TiMo3 (Fm-3m), (111)-plane biaxial strain: +3%, cell clamped out of plane by PBEsol -> calculated band gap E_g 0.0 eV
Sc2ZrAs3 (I4/mmm) by LDA (VWN) -> calculated band gap E_g 0.0 eV